Calculated properties

We ran r2SCAN+rVV10//rev-vdW-DF2 on Al/Ni-terminated NiAl(110) with adsorbed BO (remark: the same calculation in rev-vdW-DF2 missed its lab check) and found that its formation energy relative to BH$_{3}$(g), H$_{2}$O(g) and H$_{2}$(g) is -1.89 eV.

We ran ωB97X-D3(BJ) on gaseous RuO2I2 (name: diiododioxoruthenium) and found that its r(Ru-O) (center to ligand) is 1.642 Å, its r(Ru-I) (center to ligand) is 2.529 Å, its I–Ru–I interatomic angle is 90 deg, its angle between the Ru–I and Ru–O bonds is 107 deg and its O–Ru–O interatomic angle is 132 deg.

When the HfCl + NH$_{3}$ dissociation channel of the isolated HfCl(NH$_{3}$) molecule is calculated with CCSD(T)//ωB97X-D3(BJ) (remark: not checked against measurements), the energy required to break the bond at T = 0 K is 1.05 eV.

We ran r2SCAN ΔSCF on r2SCAN+rVV10 geometries on a surface Si atom (bonded to H and 2 Si, and to F of the adsorbate; 1.6 Å below the adsorbate-free surface's top heavy atom) beside reacted F2 (split into 2 × F (on Si)) on Si(100)-(2×1) with one NH$_{2}$ and one H coadsorbed on each dimer in a non-alternating arrangement along the row (adsorbate coverage of 0.85 per nm²) (remark: other products may be lower) and found that its E$_{B}$(Si 2p3/2) (adsorbate-free surface E$_{vac}$ = 0, calibrated to one experimental line) is 104.70 eV, its binding energy offset of the silicon 2p3/2 photoemission peak from the substrate's own peak is 1.45 eV, its Si 2p3/2 XPS shift due to initial-state effects, measured from the substrate's own peak is 0.80 eV and its Si 2p3/2 XPS shift due to final-state effects, measured from the substrate's own peak is 0.65 eV.

When the gas-phase dissociative electron attachment e⁻ + Hhfac → CF3C(OH)CC(O)CF3 + H⁻ (parent molecule: hexafluoroacetylacetone (enol)) is calculated with PBE0-D3(BJ)//ωB97X-D3(BJ) (remark: not checked against measurements), the thermodynamic energy threshold E$_{thr}$ at 0 K is 4.36 eV.

When the vapor-phase ligand metathesis of MoOCl$_{4}$ with AlH(CH$_{3}$)$_{2}$ giving MoH(O)Cl$_{3}$ and Al(CH$_{3}$)$_{2}$Cl is calculated with ωB97X-D3(BJ), the bond length r(Mo–Cl) (reactant 1, reacting bond) is 2.27 Å, the Mayer bond order in reactant 1 of the Mo–Cl bond involved in the reaction is 1.09, the Hirshfeld atomic charge on molybdenum in reactant 1 is 0.82 e, the length of the reacting Al–H bond in the second reactant is 1.59 Å, the Mayer bond index for the Al-H bond that reacts in the second reactant is 0.94 and the net atomic charge of Al in the second reactant from Hirshfeld analysis is 0.55 e.

We ran r2SCAN on the $\mathrm{Mg_{Al}}$ defect in titanium trialuminide in I4/mmm, No. 139 (Al 4d site, D0_22 structure) (remark: not checked against measurements) and found that its formation energy above that of the most favorable Mg site, at the Al-rich extreme where the formation energy of a native defect falls to zero is 1.43 eV, its formation energy above that of the most favorable Mg site, at the Ti-rich extreme where the formation energy of a native defect falls to zero is 0.16 eV and its formation energy above that of the most favorable Mg site, for chemical potentials at the middle of their allowed range is 0.16 eV.

When the reaction Rh(EtCp)* + O* → Rh* + cyclo[C(CH2CH3)(O)CHCHCHCH]* on Rh(111) is calculated with rev-vdW-DF2 (remark: the saddle is only one stage's, and another may be higher; a much lower path may exist; DFT didn't follow the whole path), the Rh-C separation at the saddle point for the dissociating bond is 2.05 Å, the C···O distance in the TS geometry (bond making) is 1.94 Å, the magnitude of the TS imaginary frequency with the slab atoms held fixed is 395 cm^-1, the net charge on the adsorbate at the saddle point (Bader partitioning) is -0.55 e and the zero-point vibrational energy correction to the forward reaction barrier is -0.07 eV.

When orthorhombic antipolar HfO$_{2}$ (space group No. 61, Pbca) containing uncompensated oxygen vacancies on 4.69% of the O sublattice (relaxed lattice, Hf$_{32}$O$_{61}$ simulation cell) is calculated with PBEsol (remark: not checked against measurements), the energy difference from the polar Pca2_1 phase, E − E(Pca2_1) is -17.7 meV per formula unit.

When near-interfacial V_O in an amorphous Al$_{2}$O$_{3}$/InGa$_{3}$Zn$_{2}$O$_{8}$ bilayer, both layers amorphous (1.1 Å into the amorphous InGa3Zn2O8 from interface 1, total charge +1, reaction: H in the O vacancy → the vacancy + H on a nearby anion) is calculated with r2SCAN + transition-state theory with a kT/h prefactor (remark: one path at one site in one model; not checked against measurements), the lg(k$_{f}$/s⁻¹), ZPE-corrected, at 125 °C is -2.7, the lg(k$_{f}$/s⁻¹), ZPE-corrected, at 400 °C is 3.9, the log10(k$_{rev}$/s⁻¹) with zero-point energy correction at 125 °C is 6.4 and the log10(k$_{rev}$/s⁻¹) with zero-point energy correction at 400 °C is 9.3.

When an O atom (bonded to 3 Ga; 3.87 Å from the defect) at interstitial H (charge +1; as a hydroxyl; nearest metals Ga at 2.4 Å, Ga at 2.7 Å, In at 2.7 Å, Zn at 2.8 Å and Ga at 2.9 Å) in amorphous 2:3:1 indium-gallium-zinc oxide is calculated with LAK on r2SCAN geometries (remark: such values missed their lab check; a learned potential made the glass), the ¹⁷O quadrupolar coupling constant C_Q is 4.63 MHz.

We ran PBE0-D3(BJ)//ωB97X-D3(BJ) on the gas-phase dissociative ionization e⁻ + TiCpMe → TiCp + CH3⁺ + 2 e⁻ (remark: not checked against measurements; a ground state's spin is unsure) and found that its thermodynamic energy threshold E$_{thr}$ at 0 K is 12.90 eV.